Relaxed structures from a DFT study of Si substituting for Cu at the Σ5 (210)[001] symmetric tilt grain boundary in fcc Cu; one Si atom per 0.14 nm² of boundary, pulled along its normal at 0 K with the lateral lattice held, 30-site bicrystal 3.6 Å across at its narrowest with boundaries 12 Å apart

They can include metastable forms, forms that only their symmetry keeps from distorting, and reference structures, such as a clean host or a free molecule. Many lattices were held, and may come from another functional. Learned potentials proposed many of the starting structures, and made any amorphous part.

A periodic cell (28 Cu and 2 Si atoms), relaxed in r2SCAN with the lattice held, which leaves a compressive stress of 0.1 GPa along z:
30
Lattice="3.5828 0 0 -1.7914 4.0057 0 0 0 24.735" pbc="T T T"
Cu 0.898 0.079 0.036
Cu 0.898 2.53 1.08
Cu 2.688 0.931 1.734
Cu -0.895 3.368 2.576
Cu 0.896 1.746 3.395
Cu 2.687 0.149 4.18
Cu -0.896 2.549 4.98
Cu 0.894 0.941 5.784
Cu 0.894 3.339 6.579
Cu 2.685 1.73 7.381
Cu 0.893 0.131 8.183
Cu 0.892 2.55 8.966
Cu 2.683 0.936 9.83
Cu -0.9 3.332 10.676
Si 0.889 1.714 11.218
Cu 0.89 3.929 12.404
Cu 0.891 1.477 13.448
Cu -0.899 3.075 14.101
Cu 2.683 0.638 14.944
Cu 0.893 2.261 15.763
Cu -0.898 3.857 16.547
Cu 2.685 1.458 17.348
Cu 0.895 3.066 18.152
Cu 0.895 0.668 18.947
Cu -0.896 2.277 19.748
Cu 0.896 3.876 20.551
Cu 0.897 1.457 21.334
Cu -0.894 3.072 22.197
Cu 2.688 0.676 23.044
Si 0.899 2.294 23.586

A periodic cell (28 Cu and 2 Si atoms), relaxed in r2SCAN with the lattice held, which leaves a tensile stress of 5.9 GPa along z:
30
Lattice="3.5828 0 0 -1.7914 4.0057 0 0 0 25.4771" pbc="T T T"
Cu 0.898 0.04 0.043
Cu 0.897 2.458 1.098
Cu 2.686 0.858 1.824
Cu -0.896 3.304 2.654
Cu 0.895 1.703 3.492
Cu 2.686 0.11 4.315
Cu -0.897 2.524 5.131
Cu 0.893 0.929 5.954
Cu 0.892 3.337 6.78
Cu 2.683 1.743 7.597
Cu 0.891 0.157 8.42
Cu 0.89 2.581 9.235
Cu 2.681 0.987 10.117
Cu -0.902 3.388 10.973
Si 0.888 1.764 11.561
Cu 0.888 3.96 12.78
Cu 0.89 1.541 13.836
Cu -0.899 3.141 14.562
Cu 2.683 0.695 15.392
Cu 0.892 2.296 16.23
Cu -0.899 3.889 17.052
Cu 2.684 1.475 17.868
Cu 0.894 3.071 18.692
Cu 0.895 0.663 19.518
Cu -0.896 2.257 20.335
Cu 0.896 3.843 21.158
Cu 0.897 1.419 21.973
Cu -0.894 3.013 22.855
Cu 2.689 0.611 23.712
Si 0.899 2.235 24.299

A periodic cell (28 Cu and 2 Si atoms), relaxed in r2SCAN with the lattice held, which leaves a tensile stress of 11.0 GPa along z:
30
Lattice="3.5828 0 0 -1.7914 4.0057 0 0 0 26.2191" pbc="T T T"
Cu 0.901 0.053 0.058
Cu 0.898 2.449 1.114
Cu 2.687 0.845 1.909
Cu -0.895 3.294 2.733
Cu 0.897 1.708 3.59
Cu 2.688 0.118 4.446
Cu -0.896 2.537 5.279
Cu 0.895 0.949 6.123
Cu 0.894 3.363 6.976
Cu 2.686 1.776 7.811
Cu 0.894 0.197 8.655
Cu 0.892 2.624 9.498
Cu 2.684 1.042 10.4
Cu -0.901 3.443 11.275
Si 0.891 1.81 11.899
Cu 0.89 3.961 13.167
Cu 0.892 1.564 14.225
Cu -0.897 3.167 15.019
Cu 2.684 0.718 15.843
Cu 0.892 2.305 16.699
Cu -0.899 3.895 17.555
Cu 2.684 1.476 18.389
Cu 0.894 3.064 19.233
Cu 0.895 0.651 20.085
Cu -0.897 2.237 20.92
Cu 0.895 3.817 21.764
Cu 0.896 1.389 22.607
Cu -0.895 2.971 23.509
Cu 2.69 0.569 24.385
Si 0.898 2.202 25.008

A periodic cell (28 Cu and 2 Si atoms), relaxed in r2SCAN with the lattice held, which leaves a tensile stress of 14.8 GPa along z:
30
Lattice="3.5828 0 0 -1.7914 4.0057 0 0 0 26.9612" pbc="T T T"
Cu 0.905 0.084 0.086
Cu 0.9 2.462 1.13
Cu 2.69 0.852 1.99
Cu -0.891 3.299 2.812
Cu 0.901 1.723 3.689
Cu 2.692 0.136 4.574
Cu -0.892 2.558 5.427
Cu 0.898 0.974 6.292
Cu 0.898 3.392 7.17
Cu 2.69 1.811 8.023
Cu 0.897 0.236 8.888
Cu 0.896 2.668 9.755
Cu 2.688 1.093 10.678
Cu -0.899 3.489 11.586
Si 0.896 1.846 12.231
Cu 0.89 3.933 13.568
Cu 0.895 1.555 14.612
Cu -0.896 3.165 15.472
Cu 2.686 0.718 16.295
Cu 0.894 2.294 17.172
Cu -0.897 3.882 18.056
Cu 2.687 1.459 18.909
Cu 0.896 3.043 19.774
Cu 0.897 0.625 20.651
Cu -0.895 2.206 21.504
Cu 0.897 3.78 22.37
Cu 0.898 1.349 23.236
Cu -0.894 2.925 24.16
Cu 2.693 0.53 25.065
Si 0.898 2.171 25.71

A periodic cell (28 Cu and 2 Si atoms), relaxed in r2SCAN with the lattice held, which leaves a tensile stress of 17.2 GPa along z:
30
Lattice="3.5828 0 0 -1.7914 4.0057 0 0 0 27.7032" pbc="T T T"
Cu 0.906 0.192 0.186
Cu 0.899 2.554 1.139
Cu 2.69 0.933 2.073
Cu -0.891 3.373 2.891
Cu 0.899 1.802 3.794
Cu 2.69 0.216 4.701
Cu -0.894 2.64 5.569
Cu 0.897 1.056 6.455
Cu 0.896 3.474 7.358
Cu 2.688 1.894 8.222
Cu 0.896 0.319 9.112
Cu 0.894 2.753 9.999
Cu 2.686 1.173 10.933
Cu -0.9 3.557 11.919
Si 0.896 1.907 12.53
Cu 0.894 3.821 14.039
Cu 0.899 1.461 14.991
Cu -0.891 3.081 15.927
Cu 2.69 0.641 16.744
Cu 0.899 2.211 17.647
Cu -0.892 3.798 18.554
Cu 2.693 1.374 19.422
Cu 0.903 2.958 20.307
Cu 0.902 0.538 21.211
Cu -0.889 2.118 22.075
Cu 0.903 3.692 22.964
Cu 0.904 1.258 23.852
Cu -0.888 2.84 24.786
Cu 2.698 0.457 25.771
Si 0.902 2.106 26.383

A periodic cell (28 Cu and 2 Si atoms), relaxed in r2SCAN with the lattice held, which leaves a tensile stress of 13.5 GPa along z:
30
Lattice="3.5828 0 0 -1.7914 4.0057 0 0 0 29.1874" pbc="T T T"
Cu 0.904 1.051 0.676
Cu 0.906 3.473 1.719
Cu 2.698 1.876 2.472
Cu 0.907 0.307 3.317
Cu 0.907 2.722 4.226
Cu 2.699 1.141 5.083
Cu -0.885 3.569 5.935
Cu 0.906 1.983 6.797
Cu 2.697 0.399 7.683
Cu -0.885 2.821 8.525
Cu 0.905 1.246 9.386
Cu 0.904 3.669 10.253
Cu -0.889 2.077 11.182
Cu 0.9 0.47 12.025
Si 0.901 2.888 12.749
Cu 0.894 2.949 15.27
Cu 0.891 0.531 16.315
Cu -0.901 2.129 17.066
Cu 0.89 3.698 17.912
Cu 0.89 1.282 18.82
Cu -0.902 2.863 19.676
Cu 2.681 0.434 20.529
Cu 0.891 2.02 21.391
Cu -0.901 3.604 22.277
Cu 2.682 1.181 23.118
Cu 0.891 2.755 23.978
Cu 0.892 0.333 24.848
Cu 2.684 1.924 25.775
Cu 0.896 3.531 26.621
Si 0.894 1.114 27.343

A periodic cell (28 Cu and 2 Si atoms), relaxed in r2SCAN with the lattice held, which leaves a tensile stress of 17.9 GPa along z:
30
Lattice="3.5828 0 0 -1.7914 4.0057 0 0 0 28.0743" pbc="T T T"
Cu 0.905 0.265 0.246
Cu 0.903 2.617 1.153
Cu 2.693 0.987 2.121
Cu -0.888 3.421 2.936
Cu 0.903 1.85 3.854
Cu 2.692 0.263 4.768
Cu -0.892 2.685 5.643
Cu 0.898 1.099 6.539
Cu 0.897 3.518 7.454
Cu 2.688 1.937 8.323
Cu 0.896 0.362 9.222
Cu 0.894 2.796 10.119
Cu 2.685 1.213 11.062
Cu -0.901 3.588 12.087
Si 0.893 1.941 12.673
Cu 0.898 3.753 14.283
Cu 0.899 1.402 15.191
Cu -0.892 3.03 16.159
Cu 2.689 0.596 16.974
Cu 0.898 2.168 17.892
Cu -0.892 3.755 18.807
Cu 2.692 1.333 19.681
Cu 0.901 2.919 20.577
Cu 0.903 0.501 21.492
Cu -0.889 2.082 22.362
Cu 0.903 3.657 23.261
Cu 0.905 1.223 24.157
Cu -0.886 2.807 25.099
Cu 2.7 0.431 26.122
Si 0.904 2.078 26.709

A periodic cell (28 Cu and 2 Si atoms), relaxed in r2SCAN with the lattice held, which leaves a tensile stress of 18.1 GPa along z:
30
Lattice="3.5828 0 0 -1.7914 4.0057 0 0 0 28.2598" pbc="T T T"
Cu 0.896 0.32 0.287
Cu 0.895 2.668 1.17
Cu 2.684 1.036 2.15
Cu -0.897 3.467 2.964
Cu 0.894 1.895 3.892
Cu 2.684 0.308 4.804
Cu -0.899 2.731 5.681
Cu 0.891 1.144 6.58
Cu 0.892 3.563 7.498
Cu 2.684 1.98 8.37
Cu 0.893 0.405 9.271
Cu 0.891 2.839 10.173
Cu 2.684 1.251 11.117
Cu -0.901 3.62 12.162
Si 0.893 1.973 12.728
Cu 0.908 3.699 14.415
Cu 0.907 1.348 15.298
Cu -0.882 2.979 16.276
Cu 2.7 0.547 17.091
Cu 0.908 2.12 18.018
Cu -0.882 3.706 18.93
Cu 2.701 1.285 19.807
Cu 0.91 2.872 20.707
Cu 0.91 0.453 21.625
Cu -0.882 2.036 22.497
Cu 0.909 3.61 23.398
Cu 0.91 1.178 24.3
Cu -0.883 2.764 25.244
Cu 2.703 0.394 26.29
Si 0.908 2.042 26.857

A periodic cell (28 Cu and 2 Si atoms), relaxed in PBEsol with the lattice held, which leaves a tensile stress of 0.0 GPa along z:
30
Lattice="3.5692 0 0 -1.7846 3.9905 0 0 0 24.6412" pbc="T T T"
Cu 0.893 0.058 0.025
Cu 0.892 2.522 1.073
Cu 2.676 0.933 1.699
Cu -0.894 3.358 2.558
Cu 0.889 1.738 3.373
Cu 2.674 0.151 4.15
Cu -0.896 2.54 4.951
Cu 0.888 0.938 5.753
Cu 0.887 3.329 6.543
Cu 2.672 1.725 7.344
Cu 0.886 0.131 8.144
Cu 0.886 2.542 8.925
Cu 2.67 0.931 9.781
Cu -0.899 3.321 10.635
Si 0.884 1.712 11.173
Cu 0.886 3.927 12.348
Cu 0.886 1.462 13.394
Cu -0.898 3.052 14.021
Cu 2.672 0.628 14.879
Cu 0.889 2.248 15.694
Cu -0.896 3.835 16.471
Cu 2.674 1.446 17.272
Cu 0.891 3.049 18.074
Cu 0.891 0.658 18.864
Cu -0.893 2.262 19.665
Cu 0.892 3.856 20.465
Cu 0.892 1.445 21.246
Cu -0.892 3.057 22.102
Cu 2.677 0.667 22.955
Si 0.894 2.276 23.493

A periodic cell (28 Cu and 2 Si atoms), relaxed in PBEsol with the lattice held, which leaves a tensile stress of 6.1 GPa along z:
30
Lattice="3.5692 0 0 -1.7846 3.9905 0 0 0 25.3805" pbc="T T T"
Cu 0.885 0.021 0.029
Cu 0.884 2.448 1.093
Cu 2.667 0.856 1.793
Cu -0.902 3.292 2.636
Cu 0.882 1.693 3.47
Cu 2.666 0.109 4.286
Cu -0.904 2.513 5.102
Cu 0.88 0.923 5.923
Cu 0.879 3.324 6.744
Cu 2.664 1.736 7.56
Cu 0.878 0.154 8.381
Cu 0.878 2.57 9.193
Cu 2.662 0.979 10.067
Cu -0.908 3.374 10.931
Si 0.875 1.759 11.515
Cu 0.876 3.966 12.722
Cu 0.878 1.539 13.783
Cu -0.905 3.13 14.483
Cu 2.664 0.695 15.327
Cu 0.88 2.295 16.161
Cu -0.904 3.879 16.976
Cu 2.666 1.476 17.792
Cu 0.883 3.066 18.613
Cu 0.883 0.666 19.434
Cu -0.901 2.254 20.251
Cu 0.884 3.836 21.07
Cu 0.885 1.421 21.884
Cu -0.899 3.013 22.757
Cu 2.67 0.618 23.621
Si 0.887 2.233 24.206

A periodic cell (28 Cu and 2 Si atoms), relaxed in PBEsol with the lattice held, which leaves a tensile stress of 11.3 GPa along z:
30
Lattice="3.5692 0 0 -1.7846 3.9905 0 0 0 26.1197" pbc="T T T"
Cu 0.885 0.023 0.041
Cu 0.884 2.427 1.115
Cu 2.667 0.831 1.883
Cu -0.901 3.268 2.719
Cu 0.883 1.683 3.571
Cu 2.667 0.101 4.42
Cu -0.903 2.511 5.253
Cu 0.881 0.928 6.095
Cu 0.88 3.333 6.942
Cu 2.664 1.752 7.777
Cu 0.879 0.178 8.618
Cu 0.878 2.596 9.458
Cu 2.663 1.016 10.352
Cu -0.908 3.411 11.231
Si 0.877 1.789 11.858
Cu 0.876 3.965 13.1
Cu 0.877 1.561 14.175
Cu -0.905 3.157 14.943
Cu 2.663 0.719 15.78
Cu 0.878 2.304 16.631
Cu -0.906 3.886 17.48
Cu 2.664 1.477 18.313
Cu 0.881 3.059 19.155
Cu 0.882 0.654 20.003
Cu -0.903 2.235 20.837
Cu 0.883 3.81 21.678
Cu 0.884 1.391 22.519
Cu -0.901 2.971 23.413
Cu 2.67 0.576 24.291
Si 0.885 2.199 24.919

A periodic cell (28 Cu and 2 Si atoms), relaxed in PBEsol with the lattice held, which leaves a tensile stress of 15.3 GPa along z:
30
Lattice="3.5692 0 0 -1.7846 3.9905 0 0 0 26.8589" pbc="T T T"
Cu 0.881 0.036 0.045
Cu 0.878 2.421 1.129
Cu 2.661 0.82 1.961
Cu -0.907 3.256 2.797
Cu 0.877 1.681 3.668
Cu 2.661 0.1 4.545
Cu -0.909 2.513 5.398
Cu 0.874 0.935 6.26
Cu 0.874 3.343 7.132
Cu 2.659 1.767 7.986
Cu 0.873 0.196 8.848
Cu 0.872 2.616 9.713
Cu 2.658 1.043 10.63
Cu -0.913 3.434 11.529
Si 0.875 1.804 12.192
Cu 0.878 3.947 13.473
Cu 0.88 1.561 14.559
Cu -0.903 3.162 15.391
Cu 2.665 0.726 16.226
Cu 0.881 2.301 17.097
Cu -0.904 3.882 17.975
Cu 2.666 1.469 18.828
Cu 0.883 3.047 19.689
Cu 0.883 0.638 20.563
Cu -0.902 2.214 21.416
Cu 0.883 3.785 22.278
Cu 0.885 1.365 23.143
Cu -0.901 2.938 24.06
Cu 2.671 0.547 24.959
Si 0.882 2.176 25.622

A periodic cell (28 Cu and 2 Si atoms), relaxed in PBEsol with the lattice held, which leaves a tensile stress of 18.0 GPa along z:
30
Lattice="3.5692 0 0 -1.7846 3.9905 0 0 0 27.5982" pbc="T T T"
Cu 0.887 0.086 0.069
Cu 0.881 2.455 1.142
Cu 2.664 0.846 2.036
Cu -0.904 3.275 2.874
Cu 0.88 1.704 3.766
Cu 2.664 0.124 4.671
Cu -0.906 2.537 5.542
Cu 0.877 0.958 6.427
Cu 0.877 3.368 7.324
Cu 2.662 1.792 8.193
Cu 0.876 0.222 9.08
Cu 0.875 2.642 9.964
Cu 2.661 1.07 10.906
Cu -0.912 3.452 11.84
Si 0.878 1.817 12.519
Cu 0.878 3.901 13.866
Cu 0.883 1.531 14.941
Cu -0.9 3.14 15.835
Cu 2.668 0.711 16.673
Cu 0.884 2.282 17.564
Cu -0.9 3.862 18.469
Cu 2.67 1.449 19.341
Cu 0.886 3.028 20.225
Cu 0.887 0.617 21.122
Cu -0.898 2.193 21.992
Cu 0.888 3.764 22.879
Cu 0.889 1.343 23.763
Cu -0.898 2.915 24.704
Cu 2.675 0.532 25.639
Si 0.886 2.167 26.319

A periodic cell (28 Cu and 2 Si atoms), relaxed in PBEsol with the lattice held, which leaves a tensile stress of 19.5 GPa along z:
30
Lattice="3.5692 0 0 -1.7846 3.9905 0 0 0 28.3374" pbc="T T T"
Cu 0.883 0.187 0.139
Cu 0.881 2.54 1.156
Cu 2.664 0.919 2.111
Cu -0.904 3.34 2.95
Cu 0.88 1.767 3.87
Cu 2.664 0.184 4.793
Cu -0.906 2.593 5.684
Cu 0.877 1.01 6.589
Cu 0.877 3.418 7.51
Cu 2.662 1.839 8.394
Cu 0.877 0.263 9.304
Cu 0.875 2.681 10.206
Cu 2.66 1.103 11.17
Cu -0.913 3.47 12.16
Si 0.877 1.83 12.829
Cu 0.888 3.794 14.302
Cu 0.887 1.439 15.323
Cu -0.897 3.059 16.279
Cu 2.671 0.638 17.118
Cu 0.887 2.21 18.038
Cu -0.897 3.793 18.961
Cu 2.673 1.383 19.851
Cu 0.889 2.966 20.756
Cu 0.889 0.558 21.677
Cu -0.896 2.136 22.561
Cu 0.889 3.71 23.47
Cu 0.891 1.292 24.372
Cu -0.894 2.871 25.338
Cu 2.678 0.504 26.333
Si 0.887 2.143 26.995

A periodic cell (28 Cu and 2 Si atoms), relaxed in PBEsol with the lattice held, which leaves a tensile stress of 19.8 GPa along z:
30
Lattice="3.5692 0 0 -1.7846 3.9905 0 0 0 28.707" pbc="T T T"
Cu 0.883 0.31 0.256
Cu 0.883 2.651 1.193
Cu 2.666 1.025 2.17
Cu -0.902 3.442 3.004
Cu 0.881 1.868 3.944
Cu 2.665 0.283 4.863
Cu -0.905 2.691 5.762
Cu 0.878 1.105 6.673
Cu 0.878 3.512 7.6
Cu 2.663 1.93 8.489
Cu 0.878 0.353 9.404
Cu 0.875 2.768 10.314
Cu 2.66 1.181 11.285
Cu -0.912 3.537 12.326
Si 0.876 1.896 12.948
Cu 0.893 3.674 14.599
Cu 0.89 1.331 15.541
Cu -0.893 2.954 16.518
Cu 2.675 0.536 17.352
Cu 0.891 2.11 18.291
Cu -0.893 3.694 19.211
Cu 2.676 1.284 20.11
Cu 0.893 2.87 21.02
Cu 0.894 0.463 21.948
Cu -0.892 2.044 22.838
Cu 0.892 3.619 23.751
Cu 0.894 1.202 24.661
Cu -0.891 2.788 25.631
Cu 2.681 0.43 26.676
Si 0.892 2.07 27.294

A periodic cell (28 Cu and 2 Si atoms), relaxed in RPBE with the lattice held, which leaves a tensile stress of 2.5 GPa along z:
30
Lattice="3.6801 0 0 -1.84 4.1144 0 0 0 25.4065" pbc="T T T"
Cu -0.921 3.704 0.072
Cu 0.92 2.011 0.935
Cu 2.758 0.395 1.735
Cu -0.922 2.871 2.587
Cu 0.917 1.222 3.408
Cu 0.917 3.695 4.252
Cu 2.756 2.051 5.079
Cu 0.916 0.407 5.906
Cu 0.916 2.88 6.749
Cu 2.755 1.231 7.57
Cu -0.925 3.706 8.423
Cu 0.913 2.092 9.221
Cu 2.754 0.399 10.087
Si 0.913 1.213 11.431
Cu -0.921 2.872 11.431
Cu 2.754 0.402 12.775
Cu 0.913 2.095 13.639
Cu -0.925 3.71 14.438
Cu 2.756 1.234 15.291
Cu 0.917 2.884 16.111
Cu 0.917 0.41 16.955
Cu 2.757 2.055 17.782
Cu 0.918 3.699 18.609
Cu 0.918 1.226 19.453
Cu -0.921 2.876 20.273
Cu 2.759 0.4 21.126
Cu 0.92 2.015 21.925
Cu -0.92 3.708 22.79
Cu 2.756 1.234 24.13
Si 0.921 2.893 24.134

A periodic cell (28 Cu and 2 Si atoms), relaxed in RPBE with the lattice held, which leaves a tensile stress of 6.7 GPa along z:
30
Lattice="3.6801 0 0 -1.84 4.1144 0 0 0 26.1687" pbc="T T T"
Cu -0.92 3.648 0.065
Cu 0.92 1.975 0.964
Cu 2.758 0.354 1.805
Cu -0.922 2.842 2.665
Cu 0.917 1.205 3.507
Cu 0.917 3.685 4.383
Cu 2.756 2.051 5.23
Cu 0.915 0.418 6.078
Cu 0.915 2.898 6.953
Cu 2.755 1.261 7.796
Cu -0.926 3.749 8.655
Cu 0.912 2.128 9.496
Cu 2.753 0.454 10.395
Si 0.912 1.303 11.773
Cu -0.923 2.952 11.76
Cu 2.752 0.453 13.149
Cu 0.912 2.127 14.049
Cu -0.926 3.748 14.89
Cu 2.754 1.26 15.749
Cu 0.915 2.898 16.592
Cu 0.915 0.418 17.467
Cu 2.756 2.052 18.315
Cu 0.917 3.686 19.162
Cu 0.917 1.206 20.038
Cu -0.923 2.843 20.881
Cu 2.757 0.355 21.739
Cu 0.92 1.976 22.58
Cu -0.921 3.65 23.481
Cu 2.755 1.151 24.862
Si 0.92 2.799 24.857

A periodic cell (28 Cu and 2 Si atoms), relaxed in RPBE with the lattice held, which leaves a tensile stress of 10.0 GPa along z:
30
Lattice="3.6801 0 0 -1.84 4.1144 0 0 0 26.9309" pbc="T T T"
Cu -0.918 3.625 0.053
Cu 0.923 1.968 0.992
Cu 2.76 0.338 1.874
Cu -0.92 2.831 2.741
Cu 0.92 1.202 3.606
Cu 0.919 3.684 4.512
Cu 2.758 2.054 5.38
Cu 0.918 0.425 6.249
Cu 0.917 2.907 7.154
Cu 2.757 1.278 8.018
Cu -0.923 3.77 8.886
Cu 0.914 2.142 9.769
Cu 2.755 0.485 10.701
Si 0.913 1.356 12.115
Cu -0.922 2.998 12.072
Cu 2.755 0.462 13.516
Cu 0.914 2.119 14.459
Cu -0.924 3.751 15.34
Cu 2.756 1.258 16.206
Cu 0.916 2.888 17.071
Cu 0.917 0.407 17.977
Cu 2.758 2.038 18.845
Cu 0.918 3.668 19.714
Cu 0.919 1.187 20.619
Cu -0.921 2.817 21.483
Cu 2.759 0.325 22.351
Cu 0.922 1.955 23.234
Cu -0.918 3.613 24.169
Cu 2.758 1.096 25.559
Si 0.923 2.738 25.579

A periodic cell (28 Cu and 2 Si atoms), relaxed in RPBE with the lattice held, which leaves a tensile stress of 11.9 GPa along z:
30
Lattice="3.6801 0 0 -1.84 4.1144 0 0 0 27.6931" pbc="T T T"
Cu 0.924 0.109 0.073
Cu 0.918 2.545 1.122
Cu 2.756 0.884 2.028
Cu -0.923 3.391 2.869
Cu 0.917 1.774 3.773
Cu 2.756 0.141 4.687
Cu -0.925 2.626 5.568
Cu 0.914 0.997 6.46
Cu 0.913 3.478 7.367
Cu 2.753 1.852 8.245
Cu 0.912 0.232 9.135
Cu 0.911 2.725 10.031
Cu 2.752 1.104 10.996
Cu -0.93 3.559 11.922
Si 0.912 1.879 12.542
Cu 0.909 3.986 13.919
Cu 0.914 1.548 14.969
Cu -0.924 3.208 15.872
Cu 2.755 0.7 16.714
Cu 0.915 2.318 17.619
Cu -0.924 3.952 18.533
Cu 2.757 1.466 19.413
Cu 0.918 3.095 20.305
Cu 0.919 0.614 21.212
Cu -0.921 2.241 22.09
Cu 0.919 3.861 22.981
Cu 0.921 1.367 23.877
Cu -0.92 2.988 24.842
Cu 2.762 0.533 25.767
Si 0.92 2.213 26.388

A periodic cell (28 Cu and 2 Si atoms), relaxed in RPBE with the lattice held, which leaves a tensile stress of 13.6 GPa along z:
30
Lattice="3.6801 0 0 -1.84 4.1144 0 0 0 28.4553" pbc="T T T"
Cu 0.916 0.232 0.155
Cu 0.914 2.653 1.124
Cu 2.753 0.979 2.105
Cu -0.925 3.478 2.943
Cu 0.914 1.862 3.878
Cu 2.753 0.227 4.813
Cu -0.928 2.711 5.711
Cu 0.911 1.078 6.627
Cu 0.911 3.558 7.561
Cu 2.752 1.929 8.451
Cu 0.911 0.306 9.367
Cu 0.909 2.799 10.288
Cu 2.75 1.173 11.269
Cu -0.934 3.613 12.272
Si 0.91 1.925 12.851
Cu 0.903 3.873 14.38
Cu 0.911 1.452 15.351
Cu -0.927 3.126 16.333
Cu 2.751 0.627 17.171
Cu 0.911 2.243 18.105
Cu -0.927 3.878 19.041
Cu 2.754 1.394 19.938
Cu 0.915 3.026 20.855
Cu 0.916 0.546 21.787
Cu -0.924 2.174 22.678
Cu 0.916 3.796 23.595
Cu 0.919 1.303 24.514
Cu -0.921 2.929 25.496
Cu 2.762 0.488 26.5
Si 0.919 2.175 27.078

A periodic cell (28 Cu and 2 Si atoms), relaxed in RPBE with the lattice held, which leaves a tensile stress of 10.6 GPa along z:
30
Lattice="3.6801 0 0 -1.84 4.1144 0 0 0 29.9797" pbc="T T T"
Cu 0.916 1.103 0.629
Cu 0.917 3.588 1.766
Cu 2.758 1.942 2.52
Cu 0.917 0.332 3.396
Cu 0.918 2.807 4.333
Cu 2.758 1.18 5.216
Cu -0.923 3.672 6.094
Cu 0.916 2.04 6.979
Cu 2.758 0.409 7.895
Cu -0.922 2.895 8.76
Cu 0.917 1.274 9.642
Cu 0.917 3.758 10.543
Cu -0.924 2.118 11.509
Cu 0.914 0.464 12.372
Si 0.917 2.949 13.059
Cu 0.918 3.007 15.618
Cu 0.916 0.522 16.756
Cu -0.925 2.169 17.51
Cu 0.916 3.779 18.386
Cu 0.916 1.304 19.323
Cu -0.925 2.931 20.205
Cu 2.756 0.439 21.084
Cu 0.917 2.071 21.969
Cu -0.924 3.702 22.885
Cu 2.756 1.216 23.75
Cu 0.916 2.836 24.632
Cu 0.917 0.353 25.533
Cu 2.757 1.993 26.499
Cu 0.92 3.648 27.362
Si 0.917 1.164 28.049

A periodic cell (28 Cu and 2 Si atoms), relaxed in RPBE with the lattice held, which leaves a tensile stress of 14.1 GPa along z:
30
Lattice="3.6801 0 0 -1.84 4.1144 0 0 0 28.8364" pbc="T T T"
Cu 0.921 0.317 0.221
Cu 0.916 2.732 1.137
Cu 2.754 1.051 2.153
Cu -0.924 3.545 2.989
Cu 0.916 1.928 3.943
Cu 2.755 0.292 4.883
Cu -0.926 2.776 5.79
Cu 0.913 1.141 6.715
Cu 0.912 3.62 7.66
Cu 2.753 1.991 8.556
Cu 0.912 0.367 9.482
Cu 0.91 2.859 10.414
Cu 2.75 1.227 11.401
Cu -0.935 3.659 12.458
Si 0.909 1.968 12.995
Cu 0.911 3.785 14.644
Cu 0.911 1.371 15.556
Cu -0.927 3.053 16.573
Cu 2.751 0.56 17.409
Cu 0.911 2.177 18.363
Cu -0.928 3.813 19.302
Cu 2.754 1.33 20.209
Cu 0.914 2.965 21.133
Cu 0.915 0.486 22.079
Cu -0.927 2.116 22.976
Cu 0.915 3.74 23.901
Cu 0.916 1.249 24.833
Cu -0.924 2.88 25.82
Cu 2.759 0.449 26.874
Si 0.914 2.14 27.414

A periodic cell (28 Cu and 2 Si atoms), relaxed in RPBE with the lattice held, which leaves a tensile stress of 14.3 GPa along z:
30
Lattice="3.6801 0 0 -1.84 4.1144 0 0 0 29.0269" pbc="T T T"
Cu 0.915 0.355 0.245
Cu 0.913 2.766 1.155
Cu 2.751 1.081 2.181
Cu -0.927 3.573 3.018
Cu 0.913 1.955 3.979
Cu 2.752 0.32 4.921
Cu -0.929 2.802 5.832
Cu 0.909 1.167 6.761
Cu 0.909 3.645 7.711
Cu 2.75 2.015 8.612
Cu 0.909 0.39 9.539
Cu 0.907 2.88 10.478
Cu 2.748 1.247 11.472
Cu -0.936 3.673 12.545
Si 0.908 1.985 13.069
Cu 0.909 3.761 14.759
Cu 0.911 1.35 15.669
Cu -0.927 3.035 16.696
Cu 2.751 0.543 17.533
Cu 0.911 2.161 18.493
Cu -0.928 3.797 19.435
Cu 2.754 1.314 20.347
Cu 0.914 2.95 21.275
Cu 0.915 0.471 22.226
Cu -0.926 2.101 23.126
Cu 0.915 3.726 24.054
Cu 0.917 1.237 24.991
Cu -0.923 2.869 25.986
Cu 2.761 0.442 27.059
Si 0.915 2.132 27.585
